Simulation summary

We ran r2SCAN on off-center Cl on Hf's site in HfSi [Pnma] (remark: not checked against measurements) and found that its ΔE_f relative to the most stable Cl site (Hf-rich limit set by E_f = 0 for a native defect) is 6.15 eV, its ΔE_f relative to the most stable Cl site (Si-rich limit set by E_f = 0 for a native defect) is 0.00 eV and its ΔE_f relative to the most stable Cl site (midpoint chemical potentials) is 2.22 eV.
We ran RPBE on a Cl_Si center in zirconium silicide ZrSi2 [Cmcm, no. 63] (Si site, Wyckoff 4c, nearest neighbor Si, d_NN = 2.60 Å) (remark: not checked against measurements) and found that its ΔE_f relative to the most stable Cl site (Zr-rich limit set by E_f = 0 for a native defect) is 0.00 eV, its ΔE_f relative to the most stable Cl site (Si-rich limit set by E_f = 0 for a native defect) is 0.00 eV and its ΔE_f relative to the most stable Cl site (midpoint chemical potentials) is 0.00 eV.
When aluminum-site chlorine in TaAl3 [I4/mmm, tetragonal] (Al site (2b) in the TiAl3-type structure) is calculated with PBEsol (remark: not checked against measurements), the ΔE_f relative to the most stable Cl site (Al-rich limit set by E_f = 0 for a native defect) is 2.70 eV, the ΔE_f relative to the most stable Cl site (Ta-rich limit set by E_f = 0 for a native defect) is 0.00 eV and the ΔE_f relative to the most stable Cl site (midpoint chemical potentials) is 1.20 eV.
When a Cl_i center in Al-V compound Al3V [I4/mmm, no. 139] (tetragonal D0_22-ordered, space group I4/mmm (No. 139)) is calculated with r2SCAN (remark: not checked against measurements; a host atom left its site as it relaxed), the ΔE_f relative to the most stable Cl site (Al-rich limit set by E_f = 0 for a native defect) is 4.06 eV, the ΔE_f relative to the most stable Cl site (V-rich limit set by E_f = 0 for a native defect) is 2.51 eV and the ΔE_f relative to the most stable Cl site (midpoint chemical potentials) is 2.86 eV.
We ran PBEsol on Cl substituting for Os in an off-center position in Os-Al compound Os2Al3 [I4/mmm, no. 139] (remark: not checked against measurements) and found that its ΔE_f relative to the most stable Cl site (Os-rich limit set by E_f = 0 for a native defect) is 2.04 eV, its ΔE_f relative to the most stable Cl site (Al-rich limit set by E_f = 0 for a native defect) is 0.00 eV and its ΔE_f relative to the most stable Cl site (midpoint chemical potentials) is 0.67 eV.
We ran PBEsol on Cl on Al's site in Ni2Al3 [P-3m1] (the 1a Al site) (remark: not checked against measurements) and found that its ΔE_f relative to the most stable Cl site (Ni-rich limit set by E_f = 0 for a native defect) is 0.65 eV, its ΔE_f relative to the most stable Cl site (Al-rich limit set by E_f = 0 for a native defect) is 2.17 eV and its ΔE_f relative to the most stable Cl site (midpoint chemical potentials) is 1.41 eV.
When a Cl_i center in Al-Mo compound Al5Mo [R-3c, no. 167] is calculated with PBEsol (remark: not checked against measurements), the ΔE_f relative to the most stable Cl site (Al-rich limit set by E_f = 0 for a native defect) is 2.57 eV, the ΔE_f relative to the most stable Cl site (Mo-rich limit set by E_f = 0 for a native defect) is 2.09 eV and the ΔE_f relative to the most stable Cl site (midpoint chemical potentials) is 1.83 eV.
When a Cl_i center in Cu-Al compound Cu3Al [Pmmn, no. 59] (with lattice parameters ordered a < b) is calculated with RPBE (remark: not checked against measurements; a host atom left its site as it relaxed; may not be converged with the cell's size), the ΔE_f relative to the most stable Cl site (Cu-rich limit set by E_f = 0 for a native defect) is 2.03 eV, the ΔE_f relative to the most stable Cl site (Al-rich limit set by E_f = 0 for a native defect) is 1.77 eV and the ΔE_f relative to the most stable Cl site (midpoint chemical potentials) is 1.78 eV.
We ran r2SCAN on Cl substituting for Pt in an off-center position in platinum silicide PtSi [Pnma, no. 62] (remark: not checked against measurements; the crystal distorts easily, so it may depend on the cell; may depend on the cell's size) and found that its ΔE_f relative to the most stable Cl site (Pt-rich limit set by E_f = 0 for a native defect) is 1.01 eV, its ΔE_f relative to the most stable Cl site (Si-rich limit set by E_f = 0 for a native defect) is 0.00 eV and its ΔE_f relative to the most stable Cl site (midpoint chemical potentials) is 0.45 eV.
When Cl substituting for Al in an off-center position in Al-W compound Al5W [P6322, no. 182] (crystallographic position 6g, occupied by Al in the ideal crystal) is calculated with PBEsol (remark: not checked against measurements), the ΔE_f relative to the most stable Cl site (Al-rich limit set by E_f = 0 for a native defect) is 1.11 eV, the ΔE_f relative to the most stable Cl site (W-rich limit set by E_f = 0 for a native defect) is 0.00 eV and the ΔE_f relative to the most stable Cl site (midpoint chemical potentials) is 0.00 eV.
When a Cl_Si center in molybdenum silicide Mo5Si3 [I4/mcm, no. 140] (4a sublattice of Si) is calculated with RPBE (remark: not checked against measurements), the ΔE_f relative to the most stable Cl site (Mo-rich limit set by E_f = 0 for a native defect) is 0.74 eV, the ΔE_f relative to the most stable Cl site (Si-rich limit set by E_f = 0 for a native defect) is 2.35 eV and the ΔE_f relative to the most stable Cl site (midpoint chemical potentials) is 1.06 eV.
When chlorine on the aluminum site in Al8 Mo3 [C2/m] (Al on Wyckoff site 4i with its nearest neighbor (Al) at 2.65 Å, monoclinic β = 101°) is calculated with RPBE (remark: not checked against measurements), the ΔE_f relative to the most stable Cl site (Al-rich limit set by E_f = 0 for a native defect) is 2.94 eV, the ΔE_f relative to the most stable Cl site (Mo-rich limit set by E_f = 0 for a native defect) is 0.58 eV and the ΔE_f relative to the most stable Cl site (midpoint chemical potentials) is 1.31 eV.
When a Cl_i center in Al-Ca compound Al4Ca [I4/mmm, no. 139] is calculated with RPBE (remark: not checked against measurements; a host atom left its site as it relaxed; may depend on the cell's size), the ΔE_f relative to the most stable Cl site (Al-rich limit set by E_f = 0 for a native defect) is 1.26 eV, the ΔE_f relative to the most stable Cl site (Ca-rich limit set by E_f = 0 for a native defect) is 1.30 eV and the ΔE_f relative to the most stable Cl site (midpoint chemical potentials) is 0.98 eV.
We ran r2SCAN on a Cl_i center in titanium silicide TiSi2 [Cmcm, no. 63] (remark: not checked against measurements; a host atom left its site as it relaxed) and found that its ΔE_f relative to the most stable Cl site (Ti-rich limit set by E_f = 0 for a native defect) is 4.21 eV, its ΔE_f relative to the most stable Cl site (Si-rich limit set by E_f = 0 for a native defect) is 2.99 eV and its ΔE_f relative to the most stable Cl site (midpoint chemical potentials) is 3.60 eV.
We ran RPBE on chlorine on the aluminum site in Al1 Ni1 [Pm-3m] (remark: not checked against measurements) and found that its ΔE_f relative to the most stable Cl site (Ni-rich limit set by E_f = 0 for a native defect) is 0.00 eV, its ΔE_f relative to the most stable Cl site (Al-rich limit set by E_f = 0 for a native defect) is 1.16 eV and its ΔE_f relative to the most stable Cl site (midpoint chemical potentials) is 0.25 eV.
When Cl on Ir's site in Ir [Fm-3m] is calculated with r2SCAN (remark: not checked against measurements; may not be converged with the cell's size), the relative formation energy of Cl (most stable site = 0) is 0.00 eV.
When Cl substituting for Si in an off-center position in zirconium silicide ZrSi [Cmcm, no. 63] is calculated with PBEsol (remark: not checked against measurements), the ΔE_f relative to the most stable Cl site (Zr-rich limit set by E_f = 0 for a native defect) is 0.00 eV, the ΔE_f relative to the most stable Cl site (Si-rich limit set by E_f = 0 for a native defect) is 1.15 eV and the ΔE_f relative to the most stable Cl site (midpoint chemical potentials) is 0.00 eV.
We ran r2SCAN on Cl substituting for Al in an off-center position in Pt-Al compound Pt2Al3 [P-3m1, no. 164] (Al(2d) site) (remark: not checked against measurements) and found that its ΔE_f relative to the most stable Cl site (Pt-rich limit set by E_f = 0 for a native defect) is 0.00 eV, its ΔE_f relative to the most stable Cl site (Al-rich limit set by E_f = 0 for a native defect) is 3.77 eV and its ΔE_f relative to the most stable Cl site (midpoint chemical potentials) is 1.61 eV.
When Cl substituting for Hf in an off-center position in Al-Hf compound Al3Hf [I4/mmm, no. 139] (tetragonal D0_22-ordered, space group I4/mmm (No. 139)) is calculated with RPBE (remark: not checked against measurements), the ΔE_f relative to the most stable Cl site (Al-rich limit set by E_f = 0 for a native defect) is 0.00 eV, the ΔE_f relative to the most stable Cl site (Hf-rich limit set by E_f = 0 for a native defect) is 2.23 eV and the ΔE_f relative to the most stable Cl site (midpoint chemical potentials) is 0.79 eV.
When a Cl_i center in Mo [Im-3m, no. 229] is calculated with RPBE (remark: not checked against measurements; may not be converged with the cell's size), the relative formation energy of Cl (most stable site = 0) is 2.84 eV.
We ran r2SCAN on a Cl_i center in Al-Li compound Al3Li [Pm-3m, no. 221] (remark: not checked against measurements; a host atom left its site as it relaxed) and found that its ΔE_f relative to the most stable Cl site (Al-rich limit set by E_f = 0 for a native defect) is 1.49 eV, its ΔE_f relative to the most stable Cl site (Li-rich limit set by E_f = 0 for a native defect) is 1.62 eV and its ΔE_f relative to the most stable Cl site (midpoint chemical potentials) is 1.56 eV.
When chlorine on the platinum site in Pt2 Si1 [I4/mmm] is calculated with r2SCAN (remark: not checked against measurements), the ΔE_f relative to the most stable Cl site (Pt-rich limit set by E_f = 0 for a native defect) is 1.00 eV, the ΔE_f relative to the most stable Cl site (Si-rich limit set by E_f = 0 for a native defect) is 0.00 eV and the ΔE_f relative to the most stable Cl site (midpoint chemical potentials) is 0.00 eV.
When a Cl_i center in Al-La compound Al2La [Fd-3m, no. 227] is calculated with RPBE (remark: not checked against measurements), the ΔE_f relative to the most stable Cl site (Al-rich limit set by E_f = 0 for a native defect) is 2.74 eV, the ΔE_f relative to the most stable Cl site (La-rich limit set by E_f = 0 for a native defect) is 1.78 eV and the ΔE_f relative to the most stable Cl site (midpoint chemical potentials) is 1.59 eV.
We ran RPBE on Cl substituting for Ru in an off-center position in Ru-Al compound Ru2Al3 [I4/mmm, no. 139] (remark: not checked against measurements) and found that its ΔE_f relative to the most stable Cl site (Ru-rich limit set by E_f = 0 for a native defect) is 2.95 eV, its ΔE_f relative to the most stable Cl site (Al-rich limit set by E_f = 0 for a native defect) is 0.00 eV and its ΔE_f relative to the most stable Cl site (midpoint chemical potentials) is 1.22 eV.